Compound & Symmetry & System & Method & Result \\
\hline
Mo$_{3}$Ta$_{3}$N$_{4}$ & Amm2 & - & DFT-r2SCAN & bulk modulus B 331 GPa \\
Zn3BeS4 & P63mc & temperature: 300 & DFT-r2SCAN & c-axis phonon thermal conductivity κ$_{ph}$ at T = 300 K (Boltzmann transport equation, r²SCAN meta-GGA) 19.37 W/(m·K); r2SCAN gain in phonon thermal conductivity at 300 K with all elements monoisotopic 6.1 % \\
Bi$_{2}$Ge$_{3}$Se$_{6}$ & Cm & - & DFT-HSE06 & theoretical E$_{g}$ 0.85 eV \\
Cd$_{2}$HgSeS$_{2}$ & I-4m2 & - & r2SCAN+rVV10 & net magnetization 0.00 μB/atom \\